Computed values

Formula & Symmetry & Functional & Remark & Formation energy [eV atom⁻¹] \\
\hline
roterbärite (CuPdBiSe3) & - & rMS-RPBEl & doubtful: it includes the strain energy of another functional's geometry & -0.2 \\
LaNiO6I & P312 & r²SCAN & - & -1.6 \\
zircon-type ScPO4 & I41/amd & MACE-MPA-0 (machine-learned potential) & - & -3.1 \\
Sc4AlInN6 & Cmmm & MS2 & doubtful: it includes the strain energy of another functional's geometry & -1.5 \\